Computed values

Q: What does hybrid DFT (HSE06) give for a Ti interstitial defect (Ti_{i}) in 4H-silicon carbide (4H polytype, charge +1, spin 3/2, about C3v symmetry, nucleus: Ti with 6 C at 2.12 to 2.34 Å and 6 Si at 2.22 to 2.47 Å, part of the defect and with the most spin) (remark: transition-metal guests' couplings missed their lab check; much of the isotropic part may be the PAW potential's error; the orbital term is left out, and may be large)?
A: The ⁴⁷Ti principal hyperfine coupling constant (smallest in magnitude) is 18.1 MHz, the ⁴⁷Ti principal hyperfine coupling constant (intermediate in magnitude) is 18.7 MHz, the ⁴⁷Ti principal hyperfine coupling constant (largest in magnitude) is 18.7 MHz and the core spin-polarisation contribution to the ⁴⁷Ti Fermi contact term is 27.7 MHz.

Task: estimate the hybrid DFT (HSE06) result for a vacancy on the O sublattice (V_{O}) in rutile (titanium dioxide) (charge +1, spin 1/2, about Cs symmetry, nucleus: Ti with 6 O at 1.87 to 2.02 Å, 2.82 Å from the atom with the most spin) (remark: hardly checked against measurements for such a metal; the defect's images may have set the spin's place; much of the isotropic part may be the PAW potential's error; its structure isn't quite that of the measured centre; the orbital term is left out, and may be large).
Answer: ⁴⁷Ti principal hyperfine coupling constant (smallest in magnitude) -0.12 MHz, ⁴⁷Ti principal hyperfine coupling constant (intermediate in magnitude) 2.69 MHz, ⁴⁷Ti principal hyperfine coupling constant (largest in magnitude) 5.35 MHz and core spin-polarisation contribution to the ⁴⁷Ti Fermi contact term 6.06 MHz